First-principles data

Q: What does DFT-LDA give for OsNBr [P-6m2, No. 187]?
A: The ΔH_f is 0.65 eV atom⁻¹.

Q: What does SCAN give for Ti2VTa2C5 [R-3m] (remark: doubtful: it includes the strain energy of another functional's geometry)?
A: The ΔH_f is -0.79 eV atom⁻¹.